Calculated properties

Zn2SnO4 (P4122) with a 3.12% Ce fraction on the Zn sublattice (7.7×10²⁰ cm⁻³), periodic neutral impurity centers, 4 O in the first coordination shell, pristine r2SCAN lattice vectors, non-SOC calculation by r2SCAN meta-GGA (remark: not checked against measurements) → theoretical Eg (undoped host) 2.006 eV
α-Ga2O3 (R-3c) with a 3.12% W fraction on the Ga sublattice (1.3×10²¹ cm⁻³), q = 0 dopants in a periodic supercell, undoped-host r2SCAN lattice parameters, 3 site symmetry, scalar-relativistic by HSE06 on r2SCAN geometries (remark: not checked against measurements) → theoretical Eg (undoped host) 4.616 eV
tellurium-doped In2O3 (Ia-3) containing 9.5×10²⁰ cm⁻³ of substitutional Te_In (3.12% of that sublattice), ordered array of neutral impurities, 6 nearest-neighbor O, pure host's r2SCAN lattice, local symmetry 3, spin-orbit coupling neglected by HSE06 on r2SCAN geometries (remark: not checked against measurements) → theoretical Eg (undoped host) 2.587 eV
I-doped ZnO (P63mc, 1.39% of O sites substituted, 5.9×10²⁰ cm⁻³), neutral dopants in a periodic supercell, undoped r2SCAN lattice parameters, without SOC by LAK on r2SCAN geometries (remark: not checked against measurements) → theoretical Eg (undoped host) 1.463 eV